First-principles data

r²SCAN run on BaGaMg (space group No. 129), substitutional Sn on the Ga site (Sn_Ga), 1-in-8 replacement finished: density of electronic states g(E) within roughly 0.4 eV on either side of the Fermi level = 0.635 states/eV per atom
HSE run on As6LaY5 (space group No. 12) finished: density of electronic states g(E) within roughly 0.4 eV on either side of the Fermi level = 0.064 states/eV per atom
r²SCAN run on NbCo2 (space group Fd-3m), Ru substituting for Nb, 1 in 8 (remark: doubtful: the cells may be in different spin or electronic states, so their differences needn't come from the stated change) finished: density of electronic states g(E) within roughly 0.4 eV on either side of the Fermi level = 1.087 states/eV per atom, total magnetic moment per cell = 28.67 μB
r²SCAN run on BaGe2Ru2 (space group No. 70), neutral Ge vacancy (V_Ge), 30-atom supercell finished: density of electronic states g(E) within roughly 0.4 eV on either side of the Fermi level = 0.438 states/eV per atom
HSE run on CHf6N5 (space group No. 148), neutral N vacancy (V_N) (site 1 of 3), 48-atom supercell finished: density of electronic states g(E) within roughly 0.4 eV on either side of the Fermi level = 0.173 states/eV per atom
HISS run on GeHf2 (space group No. 140), substitutional Ba on the Hf site (Ba_Hf), 1-in-16 replacement finished: density of electronic states g(E) within roughly 0.4 eV on either side of the Fermi level = 0.399 states/eV per atom
HISS run on manganese tungsten oxide (space group No. 2), substitutional Cr on the Mn site (Cr_Mn), 1-in-6 replacement (remark: doubtful: the cell isn't fully relaxed) finished: density of electronic states g(E) within roughly 0.4 eV on either side of the Fermi level = 0.019 states/eV per atom, total magnetic moment per cell = 1.006 μB, largest local spin magnetic moment μ_spin = 4.414 μB
MS-PBEl run on CoCuSn4 (space group No. 123) finished: density of electronic states g(E) within roughly 0.4 eV on either side of the Fermi level = 0.441 states/eV per atom
r²SCAN run on copper germanium sulphide (space group No. 44), substitutional Na on the Ge site (Na_Ge), 1-in-5 replacement finished: density of electronic states g(E) within roughly 0.4 eV on either side of the Fermi level = 0.398 states/eV per atom
r²SCAN run on ThHg3 (space group P63/mmc), In substituting for Hg, 1 in 18 finished: density of electronic states g(E) within roughly 0.4 eV on either side of the Fermi level = 0.560 states/eV per atom
GGA-PBEsol run on AgAlZr2 (space group No. 123) finished: density of electronic states g(E) within roughly 0.4 eV on either side of the Fermi level = 0.751 states/eV per atom
GGA-PBEsol run on L21 AlCu2Ti finished: density of electronic states g(E) within roughly 0.4 eV on either side of the Fermi level = 0.451 states/eV per atom
GGA-PBEsol run on Ga4Pt6Sr (space group No. 187), neutral Ga vacancy (V_Ga) (9-fold site), 33-atom supercell finished: density of electronic states g(E) within roughly 0.4 eV on either side of the Fermi level = 0.298 states/eV per atom
GGA-PBEsol run on φ-AgIn2, substitutional Na on the In site (Na_In), 1-in-16 replacement finished: density of electronic states g(E) within roughly 0.4 eV on either side of the Fermi level = 0.383 states/eV per atom
SOGGA run on Co3Al (space group Fm-3m), Fe substituting for Co (next to 4 Al and 4 Co), 1 in 24 finished: density of electronic states g(E) within roughly 0.4 eV on either side of the Fermi level = 1.177 states/eV per atom, spin polarization near the Fermi level = -64.26 %, total magnetic moment per cell = 33.65 μB, largest local spin magnetic moment μ_spin = 2.151 μB
r²SCAN run on CaCo2GeSi (space group No. 107), neutral interstitial N atom (N_i), 25-atom supercell finished: density of electronic states g(E) within roughly 0.4 eV on either side of the Fermi level = 0.463 states/eV per atom
r2SCAN-L run on BiGeTe3 (space group No. 11), substitutional Si on the Bi site (Si_Bi), dopant: Si, 12.5% finished: density of electronic states g(E) within roughly 0.4 eV on either side of the Fermi level = 0.504 states/eV per atom
r2SCAN+D3(BJ) run on Hf4SSe6Te (space group No. 156), substitutional O on the Se site (O_Se) (site 6 of 6), 1-in-24 replacement (remark: doubtful) finished: density of electronic states g(E) within roughly 0.4 eV on either side of the Fermi level = 0.124 states/eV per atom
r²SCAN run on Mg3Y3Pt2Al (space group P31m), Hf substituting for Y, 1 in 9 finished: density of electronic states g(E) within roughly 0.4 eV on either side of the Fermi level = 0.623 states/eV per atom
HSE12 run on AuFe2Pd8 (space group No. 12) finished: density of electronic states g(E) within roughly 0.4 eV on either side of the Fermi level = 0.343 states/eV per atom, spin polarization near the Fermi level = -43.39 %, largest local spin magnetic moment μ_spin = 3.914 μB
HISS run on Ag3AlZn3 (space group No. 176) finished: density of electronic states g(E) within roughly 0.4 eV on either side of the Fermi level = 0.190 states/eV per atom
HSE run on Cu8In3Sn (space group No. 8), neutral interstitial N atom (N_i), 36-atom supercell finished: density of electronic states g(E) within roughly 0.4 eV on either side of the Fermi level = 0.204 states/eV per atom
LDA run on Al3NbRu6Ti2 (space group No. 12) finished: density of electronic states g(E) within roughly 0.4 eV on either side of the Fermi level = 0.697 states/eV per atom
rVV10 run on Ti2CrIr (space group Fm-3m) finished: density of electronic states g(E) within roughly 0.4 eV on either side of the Fermi level = 0.912 states/eV per atom, spin polarization near the Fermi level = -38.09 %, largest local spin magnetic moment μ_spin = 0.836 μB